According to PET-MAD-S 1.6 (machine-learned potential), PbMgPAs (space group No. 24) has a mean atomic volume of 27.9 Å^3/atom.
According to hybrid DFT (HSE06), AgZr₂Si (space group No. 123) has a mean atomic volume of 18.5 Å^3/atom.
At the DFT (r2SCAN) level, WTiBaO₆ (space group No. 149) shows a calculated energy band gap of 3.39 eV.
According to DFT (PBEsol), PdWNbZr (space group No. 71) has a mean atomic volume of 16.9 Å^3/atom.
According to HISS+SOC, SnPd₂Cu (space group No. 225) has a calculated energy band gap of 0.00 eV.
At the OFR2 level, PdPtNi₂V₂ (space group No. 25) (-1% (100) biaxial strain) shows an electronic density of states near the Fermi level (within about 0.2 eV) of 0.831 states/eV per atom, an E_strain of 3.298 meV atom⁻¹ and a mean in-plane stress σ∥ (positive = tensile) of -4.130 GPa.
According to DFT (r2SCAN), ordered TaGe₀.₂₅Sn₀.₇₅ (space group No. 65) has an electronic density of states near the Fermi level (within about 0.2 eV) of 0.520 states/eV per atom.
At the HISS level, Hg₄MgSTe₄ (space group No. 44) (uniaxial [001] strain of -2%) shows a mean atomic volume of 31.9 Å^3/atom.
According to hybrid DFT (HSE06), GaB₂NAs₂ (space group No. 156) (external pressure of 3 GPa) has a mean atomic volume of 12.8 Å^3/atom.
According to HISS, Ru₂LaB₂ (space group No. 70) has a mean atomic volume of 14.8 Å^3/atom.
According to DFT (r2SCAN), HgKF (space group No. 129) has an E_f of -1.88 eV per atom.
At the MACE-MPA-0 (machine-learned potential) level, TiSiC₂ (space group No. 186) shows an incompressibility of 135 GPa.